First-principles data

formula, space group, case, functional, remark, result
Cd2Cu2Ba2S5, C2/m, "(100)-oriented surface, thickness t = 6.6 Å", r2SCAN+SOC, -, ionization potential 3.40 eV
SnAu5, R32, "Fe_Sn center, 1 in every 4 substituted", DFT-r2SCAN, doubtful, density of states within about 0.4 eV of the Fermi level 0.355 states/eV per atom; net spin moment of the cell 3.63 μB
ZnSnCdO3, P21/m, -, DFT-r2SCAN, -, energy of formation -1.35 eV per atom
ZnCaGe, P63/mmc, "Ni_Zn center, 1 in every 8 substituted", DFT-PBEsol, -, substitution energy 0.30 eV